Simulation summary

We ran rev-vdW-DF2 on the band of the antisymmetric P-H stretch of PH2 bonded to Si (one mode per cell) at the reacting site after the step PH3(g) → PH2* + H* (at an adatom and the nearest rest atom (bare Si and bare Si)) on clean Si(111)-2×2 with adatoms (1.5 nm² supercell) (remark: the product may have lower forms) and found that its ω_harm is 2269 1/cm.

When the vacancy–C complex (Vac_Si–C_Si) in α-quartz O2Si in P3221, trigonal (charge 0, C1 symmetry, local vibrational mode: the highest of 5, in a phonon gap) is calculated with RPBE at r2SCAN's lattice (remark: its lab check passed, but had no case like this; may depend on the cell's size and k-points), the harmonic vibrational wavenumber is 975 1/cm.

When interstitial F next to interstitial F in 4H-SiC in P63mc (4H polytype, charge 0, C1 symmetry, local vibrational mode: the 2nd highest of 2, in a phonon gap) is calculated with PBEsol at r2SCAN's lattice (remark: its lab check passed, but had no case like this), the harmonic vibrational wavenumber is 625 1/cm.

We ran r2SCAN+rVV10 on the band of the twist of NH2 bonded to two Si (mixed with the Mo-N stretch of N bonded to Mo and Si; one mode per cell) at the reacting site before the step N-MoCl4* + NH3 → N-MoCl3(NH2)* + HCl (earlier: MoCl5 binds at N-H and loses Cl as HCl; one surface proton had also moved) on β-Si3N4(0001) functionalized with NH2 at 6.0/nm² and NH at 6.0/nm² (1.5 nm² supercell) (remark: such values missed their lab check in r2SCAN+rVV10) and found that its ω_harm is 1137 1/cm.

We ran r2SCAN meta-GGA on the H–B complex (H_i–B_C) in C in Fd-3m, cubic (charge 0, C1 but nearly Cs symmetry, local vibrational mode: the 2nd highest of 3) and found that its harmonic vibrational wavenumber is 2220 1/cm, its harmonic vibrational frequency of the deuterated defect (H → D) is 1711 1/cm, its harmonic vibrational frequency with the defect's ¹¹B replaced by ¹⁰B is 2227 1/cm and its harmonic LVM frequency ω with ¹³C instead of ¹²C at one C neighbor 1.13 Å from the defect H atom is 2211 1/cm.

We ran GGA-PBEsol on the band of the rock of CH3 bonded to Si (mixed with the antisymmetric Si-C stretch of CH3 bonded to Si; the 2nd highest in wavenumber of 3 such; 2 modes per cell) at the reacting site after the step O-H* + SiMe3(NMe2) → O-SiMe3* + HNMe2 on hydroxylated monoclinic ZrO2(-111), with 4.5 bridging OH per nm² (1.3 nm² cell) (remark: such values missed their lab check in r2SCAN+rVV10; the product may have lower forms) and found that its intensity-weighted mean harmonic frequency is 732 1/cm.

When the Lu–C complex (Lu_Hf–C_O) in monoclinic HfO2 (charge +2, at a 3-fold site of O, C1 symmetry, local vibrational mode: the highest of 2, mainly a stretch of O-C) is calculated with PBEsol at r2SCAN's lattice (remark: its lab check passed, but had no case like this), the harmonic vibrational wavenumber is 1074 1/cm.

We ran r2SCAN+rVV10 on the band of the Al-O stretch of OH bonded to two Al and Hf (mixed with the motion of the slab's own bonds; bend of OH bonded to two Al; the lower in wavenumber of 2 such; one mode per cell) at the reacting site after the step O-H* + O-HfCl3* → (O)2HfCl2* + HCl (earlier: HfCl4 binds at O-H and loses Cl as HCl) on OH-terminated α-Al2O3(0001) with 15.3 bridging OH nm⁻² (1.4 nm² supercell) (remark: such values missed their lab check in r2SCAN+rVV10; the product may have lower forms; less sure, as it couples to atoms that were held) and found that its ω_harm is 608 1/cm.

We ran ωB97X-D3(BJ) on gaseous FeOF⁺ (quintet, cation of: fluorooxoiron) (remark: a ground state's spin is unsure) and found that its ω_harm (mode 1 of 3, numbered by increasing wavenumber) is 229 1/cm, its ω_harm (mode 2 of 3, numbered by increasing wavenumber) is 805 1/cm and its ω_harm (mode 3 of 3, numbered by increasing wavenumber) is 928 1/cm.

When the band of the torsion of CH3 bonded to Ru and Si (2 modes per cell) at the reacting site before the step Cl* + SiMe3* → SiMe3Cl (earlier: SiMe3Cl dissociates at its bond to Cl) on adsorbate-free Ru(0001) (1.0 nm² supercell) is calculated with r2SCAN+rVV10 (remark: such values missed their lab check in r2SCAN+rVV10), the intensity-weighted mean harmonic frequency is 338 1/cm and the harmonic wavenumber ν̃ of the deuterated analogue (D instead of H) is 293 1/cm.